Simulation summary

According to HSE06 hybrid DFT, LaY3 (P-6m2) has a θ_D^el of 219.0 K.
According to DFT (PBEsol), ordered Cd₀.₂Zn₀.₈Se₀.₂Te₀.₈ (R3m) has a θ_D^el of 212.6 K.
At the DFT (PBEsol) level, KGaO₂ (Pna2₁) shows a θ_D^el of 367.6 K.
According to DFT (PBEsol), NbIr₅ (Cmmm) has a θ_D^el of 444.7 K.